DFT results

- LiAgBa2Te2F2 (#115): PBEsol bulk modulus B0 45 GPa
- YCoF5 (C2/c): r2SCAN heat of formation -3.49 eV atom⁻¹
- VW3O8 (Immm), -3.6% uniaxial strain along [001], other dimensions held: PBEsol net spin moment 0.04 μB/atom
- TiCu2Al5 (#139): HSE06 (remark: without LO-TO splitting) highest phonon wavenumber at q = 0 (without LO–TO splitting) 332 cm⁻¹